Calculated properties

[AM05] MnAu₂Zn, slab cut parallel to the (110) plane, thickness of about 9 Å, with substitution of the outermost Au by Pt: DOS near E_F (about ±0.2 eV) = 0.474 states/eV per atom, spin polarization near the Fermi level = -21.24 %, highest spin magnetic moment among all atomic sites = 4.162 μ_B
[HSE03] BaSrIn (space group No. 216), (110)-oriented surface, d_slab = 8.6 Å: DOS near E_F (about ±0.2 eV) = 1.403 states/eV per atom